DFT results

Mg16HfSn7Ge8P32 (I-4, #82) / r2SCANh / net moment: 0.00 μB per atom
ordered Hg0.5Cd0.25Zn0.25S (I-42m, #121) / r2SCAN / net moment: 0.00 μB per atom
CaTi2O5 (Pmmn, #59) / HSE06 / net moment: 0.00 μB per atom
Co7SnSi16 (Fm-3m) / r2SCAN / net moment: 0.00 μB per atom
BaP3 (P21/c, #14) / r2SCAN+rVV10 / net moment: 0.00 μB per atom
Co7GeB16O32 (C2) / r2SCAN+U / net moment: 0.05 μB per atom
Y3SbO7 (Cmcm, #63) / r2SCAN / net moment: 0.00 μB per atom
Ca2BeSi2O7 (P-421m) / r2SCAN+rVV10 / net moment: 0.00 μB per atom
Ca3Al3NbSi2O14 (P321, #150) / r2SCAN / net moment: 0.00 μB per atom
SbB15Se16 (Cm) / r2SCAN+D4 / net moment: 0.00 μB per atom
NaPrO2 (I41/amd) / r2SCAN (remark: 4f moments left out) / net moment: 0.00 μB per atom
ScVO3 (Pnma, #62) / r2SCAN (remark: the magnetic order is undecided) / net moment: 0.00 μB per atom
chalcopyrite BeSiAs2 (I-42d, #122) / HSEsol / net moment: 0.00 μB per atom
ScMgB (P-3m1, #164) / r2SCAN / net moment: 0.00 μB per atom
Ca2Mg3Al (P63/mmc) / r2SCAN+rVV10 / net moment: 0.00 μB per atom
BaAu2S2 (I41/amd) / r2SCAN / net moment: 0.00 μB per atom